Simulation summary

DFT (r2SCAN) predicts that the (110) surface of PaO2 (Fm-3m) has a surface energy of 1.38 J/m². DFT (r2SCAN) gives the (010) surface of SrIr2In5 (Immm) a surface energy of 0.78 J/m². DFT (r2SCAN) gives tetragonal TaMn₂Pt₉ (001) (P4/mmm) a surface energy of 1.89 J/m². DFT (r2SCAN) gives cubic Fe₃Cu (110) (Pm3̄m) a surface energy of 2.32 J/m². r2SCAN+U predicts that tetragonal Mg₁₄ZnMnO₁₆ (100) (P4/mmm) has a surface energy of 1.01 J/m². DFT (r2SCAN) gives monoclinic Y₃Ni₃Ga₈ (512̄) (Cm) (without spin polarization) a surface energy of 1.19 J/m². r2SCAN+rVV10 gives monoclinic Ag₂CdSiS₄ (101̄) (Pc) a surface energy of 0.55 J/m². DFT (r2SCAN) predicts that the (100) surface of Al2O3 (Pbcn) has a surface energy of 1.59 J/m². In the lab, Al2O3 (phase not stated) shows a mean surface energy of 0.905 J/m² (face). DFT (r2SCAN) gives tetragonal LiCu₂PS₄ (213) (I4̄2m) a surface energy of 0.49 J/m². DFT (r2SCAN) gives orthorhombic TiCuSi (210) (Pnma) a surface energy of 1.78 J/m². DFT (PBEsol) gives monoclinic Th₃B₂C₃ (110) (P2/m) a surface energy of 1.16 J/m². r2SCAN+rVV10 predicts that monoclinic Sb₃Se₄ (111̄) (C2/m) has a surface energy of 0.22 J/m². DFT (r2SCAN) predicts that trigonal TiVGeC (101̄2) (P3̄m1) has a surface energy of 2.19 J/m². DFT (r2SCAN) predicts that orthorhombic Si₂BP (121) (I2₁2₁2₁) has a surface energy of 1.59 J/m². DFT (r2SCAN) gives orthorhombic Sc₂Ni₃Ga₅ (011) (Cmc2₁) (without spin polarization) a surface energy of 1.58 J/m². DFT (r2SCAN) predicts that rhombohedral NdCo₁₂B₆ (134̄1) (R3̄m) has a surface energy of 2.52 J/m².